Computed values

CCSD(T)//ωB97X-D3(BJ) predicts that gaseous TiF (name: titanium monofluoride) (remark: not checked against measurements) has an adiabatic ionization energy of 6.93 eV, a vertical electron affinity of 1.06 eV, an adiabatic electron affinity of 1.08 eV and an anion vertical detachment energy of 1.11 eV. r²SCAN+rVV10 predicts that trisilylamine adsorbed on amorphous Al2O3 with 7.2 F per nm² (coverage 0.90 per nm², intact) (remark: one small patch, and a learned potential made the glass; the surface is metastable, as it has a lower form) has a deformation energy of the surface of 0.67 eV, a deformation energy of the adsorbate of 0.55 eV, an interaction energy of the deformed adsorbate and surface of -2.45 eV and a nonlocal dispersion term of the adsorption energy of -0.43 eV. HSE06 on r²SCAN geometries gives an In atom (bonded to 4 O and 1 H; to 6 O without the defect; 2.01 Å from the defect) at an O vacancy holding one H (charge +1; as H on metal; the missing O was bonded to 1 In and 2 Ga; nearest metals Ga at 2.1 Å, Ga at 2.5 Å, In at 3.1 Å, Ga at 3.2 Å and Ga at 3.6 Å) in amorphous In-Ga oxide (In:Ga = 2:1) (remark: such values missed their lab check, which had only other elements; a learned potential made the glass; the sign means little, as η is near 1) a quadrupole coupling C_Q of ¹¹⁵In of 284 MHz. r²SCAN gives the Cu(111) (A1)/Ru(10-10) (A3) heterojunction (listed from the bottom up, matched at 10:5 surface cells, strained by up to 1.8%, each crystal's close-packed rows turned from the last one's by 19°) (remark: an idealized interface) an interlayer spacing (between the lower Cu and the upper Ru) of 2.29 Å and a shortest Cu-Ru distance (between the lower Cu and the upper Ru) of 2.51 Å. PBE0-D3(BJ)/SMD//B3LYP-D4 gives the aqueous cleavage of the Ge-H bond of Ge(SiH3)2F-H (a cluster model of SiGe) by HF (3 further explicit waters, etchant at 1 mol/L, an alternative to the lowest path found, direct path with no adduct) (remark: this method missed its lab check; ωB97M-V's barriers for Ge and SiGe are far above those from measured etch rates) a Gibbs energy barrier at 25 °C (largest rise from the reactants or any minimum reached first) of 117.5 kJ/mol. optB86b-vdW gives a bilayer of MoSSe (Se-Mo-S from the bottom) on MoSe2 midway between AbA BaB and AbA CbC stacking (sites lettered from the bottom, anions in capitals, strained to a common lattice) (remark: not checked against measurements; sensitive to the choice of valence shells) an energy relative to AbA BaB stacking of 25.30 meV per unit cell and an interlayer spacing between the facing atomic planes of 3.344 Å. r²SCAN+rVV10 gives a Cl atom (bonded to Al, and to Hf of the surface) of intact adsorbed AlMe2Cl on clean monoclinic HfO2(-111) surface (coverage 0.76 per nm²) a bond length Cl-Al of 2.30 Å, a bond length Cl-Hf (to the surface) of 2.68 Å and a height above the adsorbate-free surface's top heavy atom of 1.3 Å. r²SCAN+rVV10 gives the reaction CH3* → CH2* + H* (decomposition of an adsorbed fragment; the group's H moves to a surface C atom that is two bonds from its site) at two neighbouring top atoms (C-CH3 and bare C) on otherwise H-covered diamond(111) (0.88 nm² cell) (remark: its k-points omit Γ, so the gap may be too wide) a highest occupied level of the slab (before the step, relative to vacuum) of -4.04 eV and a lowest unoccupied level of the slab (before the step, relative to vacuum) of -1.74 eV. RPBE//r²SCAN+rVV10 gives the reaction P2(g) → P2* (adsorption of a growth species) on clean Si(001)-2×1 whose outermost atomic layer is Ge (2.36 nm² cell) (remark: not checked against measurements) an adsorption energy (negative if bound) of -1.45 eV. PBE0-D3(BJ)//ωB97X-D3(BJ) gives the gas-phase ion-pair formation e⁻ + CoF2 → CoF⁺ + F⁻ + e⁻ (remark: not checked against measurements) a thermochemical threshold energy at 0 K of 10.70 eV. HSE06 on r²SCAN geometries predicts that an added Cu atom in a-Y2Si2O7 (charge +2, Fermi level at mid-gap, mean over cells' lowest sites) (remark: not checked against measurements; a learned potential made the glass; the glass settled further in some cells) has a solution energy (against a free Cu atom) of -1.63 eV. ωB97X-D3(BJ) predicts that gaseous CHFBr (name: bromofluoromethyl radical) has a harmonic wavenumber (mode 1 of 6 in ascending order) of 343 cm-1, a harmonic wavenumber (mode 2 of 6 in ascending order) of 659 cm-1, a harmonic wavenumber (mode 3 of 6 in ascending order) of 774 cm-1, a harmonic wavenumber (mode 4 of 6 in ascending order) of 1197 cm-1, a harmonic wavenumber (mode 5 of 6 in ascending order) of 1299 cm-1 and a harmonic wavenumber (mode 6 of 6 in ascending order) of 3199 cm-1. r²SCAN predicts that an In atom (bonded to 6 O; 3.96 Å from the defect) at an O vacancy holding one H (charge -1; as H on metal; the missing O was bonded to 1 In and 2 Zn; nearest metals Zn at 1.2 Å, In at 1.9 Å, Zn at 2.1 Å, Ga at 3.1 Å and Zn at 3.7 Å) in amorphous InGaZnO4 of low density (5.53 g/cm³) (remark: not checked against measurements; a learned potential made the glass; metals trap two of the electrons, and in HSE06 such forms are almost never as stable as charge +1; includes a lasting rearrangement of the glass; without the cell's charged background, about 0.2 eV higher per unit of positive charge; with the core hole its sign may differ) has an initial-state In 1s binding-energy shift (relative to its element's mean in the defect-free film) of -0.21 eV and an initial-state In 1s binding-energy shift (relative to the same atom without the defect) of -0.21 eV. LAK on r²SCAN geometries gives an O atom (bonded to 2 Ga and 1 Zn at 1.81 to 1.91 Å) in amorphous mixed oxide of indium, gallium and zinc in the atomic proportions 1:3:2 (defect-free, quenched sample 1) (remark: such values missed their lab check; a learned potential made the glass) a quadrupole coupling C_Q of ¹⁷O of 4.66 MHz. r²SCAN predicts that an In atom (bonded to 7 O; 3.89 Å from the defect) at an O vacancy holding two H (charge 0; as two H on metals; the missing O was bonded to 1 In and 3 Zn; nearest metals Zn at 1.9 Å, Zn at 1.9 Å, In at 2.1 Å, Zn at 2.2 Å and In at 3.6 Å) in amorphous mixed oxide of indium, gallium and zinc in the atomic proportions 5:1:6 (remark: not checked against measurements; a learned potential made the glass; with the core hole its sign may differ) has an initial-state In 1s binding-energy shift (relative to its element's mean in the defect-free film) of 0.05 eV and an initial-state In 1s binding-energy shift (relative to the same atom without the defect) of 0.03 eV. LAK on r²SCAN geometries predicts that a Ga atom (bonded to 4 O at 1.82 to 1.89 Å) in amorphous mixed oxide of indium, gallium and zinc in the atomic proportions 2:2:1 (defect-free, quenched sample 3) (remark: such values missed their lab check; a learned potential made the glass) has a quadrupole coupling C_Q of ⁷¹Ga of 11.8 MHz. r²SCAN gives a free-standing 1.15 nm thick (111) film of Al (space group Fm-3m) (5 atomic layers, with 7.3 H atoms/nm² adsorbed in an ordered layer on the top face) (remark: the adsorbed layer is unstable against desorbing as molecules) a density of states at the Fermi level (per atom of the conductor) of 0.404 states/(eV atom). B2GP-PLYP-D3(BJ)//ωB97X-D3(BJ) gives gaseous WO2(NH2)2 (name: diamidodioxotungsten) (remark: not checked against measurements) an adiabatic ionization energy of 9.77 eV, an adiabatic electron affinity of 0.48 eV and an anion vertical detachment energy of 1.86 eV. RPA on r²SCAN's orbitals gives an added K atom in a-Si3N4 (charge +1, mean over cells) (remark: not checked against measurements; a learned potential made the glass; a saddle is unconfirmed; the guest binds to a flaw of the glass in some cells; a lower path may be missing; from 1 of 4 cells) a change from r2SCAN in the barrier to migrate 10 Å from its lowest site of -0.06 eV. r²SCAN+rVV10 predicts that an antipolar o-ZrO2 (210) film (Pbca, freestanding, 7 cation layers thick) (indexed on a 10.1 × 5.3 × 5.1 Å cell, bare) (remark: not checked against measurements; the k-mesh can miss a band edge) has an electron affinity (from the bulk band edge, face with the higher vacuum level) of 2.02 eV and an electron affinity (from the bulk band edge, face with the lower vacuum level) of 1.89 eV. r²SCAN gives an O atom (bonded to 1 In and 3 Zn; 3.32 Å from the defect) at an O vacancy (charge 0; the missing O was bonded to 2 In and 2 Zn; nearest metals In at 1.7 Å, Zn at 2.3 Å, In at 2.5 Å, Zn at 2.6 Å and Zn at 3.1 Å) in indium zinc oxide (amorphous, 1 In per 3 Zn) (remark: not checked against measurements; a learned potential made the glass; it may ionize in a larger cell; includes a lasting rearrangement of the glass; with the core hole its sign may differ) an initial-state O 1s binding-energy shift (relative to its element's mean in the defect-free film) of 0.46 eV and an initial-state O 1s binding-energy shift (relative to the same atom without the defect) of 0.11 eV. ωB97M-V/SMD//B3LYP-D4 with 12 explicit outer waters gives the reaction of [Ga(HO2)2(H2O)4]⁺ with HO2⁻ in water yielding dissolved [Ga(HO2)3(H2O)2] plus 2 H2O (ligand, in any protonation state: peroxide) (remark: this method missed its lab check; the method's mean absolute error on like measurements is 1.8 log units) a log10 of the binding constant at 25 °C of 1.3 and a standard Gibbs energy of reaction at 25 °C of -7.6 kJ/mol. vdW-DF2 gives the MoF6 adsorption complex on clean Co(0001) (coverage 1.19 per nm², intact) (remark: the same calculation in r2SCAN+rVV10 missed its lab check; at best metastable, as a reacted form is lower in r2SCAN+rVV10) an adsorption energy (negative if bound) of -1.58 eV. scalar-relativistic LDA predicts that a neutral Al atom interacting with a neutral Ru atom in vacuum (lowest electronic state found, head-on collision, by centre-of-mass energy) (remark: not checked against measurements) has a distance of closest approach (at 1 eV) of 1.632 Å, a distance of closest approach (at 3 eV) of 1.565 Å, a distance of closest approach (at 10 eV) of 1.423 Å, a distance of closest approach (at 30 eV) of 1.227 Å, a distance of closest approach (at 100 eV) of 0.981 Å and a distance of closest approach (at 300 eV) of 0.745 Å. HSE06 ΔSCF on r²SCAN geometries gives the Si_C–H_i center in 4H-SiC (4H polytype, charge -1, on the C site with 4 Si at 1.89 Å, atom: Si with 4 Si at 2.15 to 2.19 Å, part of the defect) (remark: such values missed their lab check; the frozen core may make Si's shifts 10 to 20% too large) a core-level Si 2p binding-energy shift (relative to the mean over Si's sites in the perfect crystal) of -3.73 eV. rev-vdW-DF2 predicts that the reaction Ir(cyclo[CCHCHCHCH])(CO)2* → Ir(CO)2* + cyclo[CCHCHCHCH]* on Si-terminated IrSi(011) (axes b < a < c) (remark: this method missed its lab check) has an activation barrier from the adsorbed reactant of 0.78 eV. rev-vdW-DF2 gives Al(CH3)3F adsorbed on Mo(110) (remark: some starts fell apart, so it may be short-lived) a Al-F bond length within the adsorbate of 1.79 Å. ωB97M-V/SMD//B3LYP-D4 gives the aqueous oxidation of the Si-Si bond of SiH(OH)-SiH2 in the ring SiH(OH)(SiH2)3 (a cluster model of amorphous silicon) by peracetic acid (3 further explicit waters, etchant at 1 mol/L, multistep oxidation) (remark: this method missed its lab check) an electronic energy of the reactant complex relative to the separated reactants of -37.9 kJ/mol, an electronic energy of the first transition state relative to the separated reactants (Si-O forms and H transfer) of 10.1 kJ/mol, an electronic energy of the intermediate relative to the separated reactants (adduct) of -2.8 kJ/mol, an electronic energy of the second transition state relative to the separated reactants (Si-O forms, Si-Si breaks and O-O breaks) of 8.5 kJ/mol and an electronic energy of the product complex relative to the separated reactants of -604.6 kJ/mol. scalar-relativistic MP2 predicts that a neutral Cu atom interacting with a neutral Tc atom in vacuum (lowest electronic state found, classical scattering by the repulsive part of the potential, by centre-of-mass energy) (remark: not checked against measurements; less sure, as one determinant describes the pair poorly) has a momentum-transfer cross section (at 100 eV) of 3.89 Å², a momentum-transfer cross section (at 300 eV) of 2.47 Å², a momentum-transfer cross section (at 1000 eV) of 1.39 Å² and a momentum-transfer cross section (at 3000 eV) of 0.758 Å². r²SCAN-D4//ωB97X-D3(BJ) gives the reaction VCl3(SH)(g) → VCl3(g) + SH(g) (remark: not checked against measurements) a bond dissociation energy at 0 K of 2.63 eV. r²SCAN + Boltzmann transport with a constant mean free path predicts that YAuIn (space group P-62m) (r2SCAN structure) (remark: this method missed its lab check; so anisotropic that a polycrystal's value can lie far from the mean) has an ordinary weak-field Hall coefficient at 295 K (negative if electron-like) (field along a) of 3.21 ×10⁻¹⁰ m³/C, an ordinary weak-field Hall coefficient at 295 K (negative if electron-like) (field along c) of 46.6 ×10⁻¹⁰ m³/C and an ordinary weak-field Hall coefficient at 295 K (negative if electron-like) (averaged over directions) of 17.7 ×10⁻¹⁰ m³/C. transition-state theory on optB88-vdW//r²SCAN+rVV10 predicts that the reaction Hf(NMe2)4 → C8H23HfN4* + H* (by C-H scission; Hf(NMe2)4 = tetrakis(dimethylamido)hafnium) at a full inhibitor layer of benzotriazole (bound by benzotriazole → C6H4N3* + ½ H2; 4.7 per nm²) on Cu (111), bare (1.48 nm² cell, gas at 10 Pa) (remark: not checked against measurements; a surface atom is drawn up, over an unknown barrier; from a constrained structure, not a true saddle; the final products' energy is unknown; with estimated vibrations) has a log10 of the net rate per site in s⁻¹, ignoring competing reactions (150 °C) of -37.9, a log10 of the net rate per site in s⁻¹, ignoring competing reactions (250 °C) of -31.7 and a log10 of the net rate per site in s⁻¹, ignoring competing reactions (350 °C) of -27.5.